formula; space group; theory; remark; energy relative to the I41md order [meV/atom]
Zr4NO; P-421m; MS-B86bl; doubtful: it includes the strain energy of another functional's geometry; 1.996